DFT results

scalar-relativistic r²SCAN run on an isolated pair of neutral Ar and Ge atoms, lowest electronic state found finished: excitation energy from the lowest to the next electron configuration found at 0.2 Å = 0.62 eV, excitation energy from the lowest to the next electron configuration found at 0.3 Å = 0.33 eV, excitation energy from the lowest to the next electron configuration found at 0.4 Å = 0.28 eV, excitation energy from the lowest to the next electron configuration found at 0.45 Å = 0.17 eV, excitation energy from the lowest to the next electron configuration found at 0.5 Å = 0.09 eV, excitation energy from the lowest to the next electron configuration found at 2.6 Å = 0.93 eV
scalar-relativistic r²SCAN run on indium–tellurium neutral-atom pair in isolation, lowest electronic state identified finished: excitation energy from the lowest to the next electron configuration found at 0.5 Å = 0.68 eV, excitation energy from the lowest to the next electron configuration found at 0.6 Å = 0.80 eV, excitation energy from the lowest to the next electron configuration found at 0.7 Å = 0.16 eV, excitation energy from the lowest to the next electron configuration found at 0.8 Å = 0.11 eV, excitation energy from the lowest to the next electron configuration found at 0.9 Å = 0.93 eV, excitation energy from the lowest to the next electron configuration found at 2.4 Å = 0.76 eV
scalar-relativistic r²SCAN run on technetium–iridium neutral-atom pair in isolation, lowest electronic state identified finished: excitation energy from the lowest to the next electron configuration found at 0.35 Å = 0.65 eV, excitation energy from the lowest to the next electron configuration found at 0.4 Å = 0.41 eV, excitation energy from the lowest to the next electron configuration found at 0.45 Å = 0.10 eV, excitation energy from the lowest to the next electron configuration found at 0.5 Å = 0.60 eV, excitation energy from the lowest to the next electron configuration found at 0.6 Å = 0.07 eV, excitation energy from the lowest to the next electron configuration found at 0.7 Å = 0.31 eV
scalar-relativistic r²SCAN run on silver–rhenium neutral-atom pair in isolation, lowest electronic state identified finished: excitation energy from the lowest to the next electron configuration found at 1 Å = 0.43 eV, excitation energy from the lowest to the next electron configuration found at 1.1 Å = 0.07 eV, excitation energy from the lowest to the next electron configuration found at 1.2 Å = 0.21 eV, excitation energy from the lowest to the next electron configuration found at 1.3 Å = 0.26 eV, excitation energy from the lowest to the next electron configuration found at 1.4 Å = 0.05 eV, excitation energy from the lowest to the next electron configuration found at 1.5 Å = 0.67 eV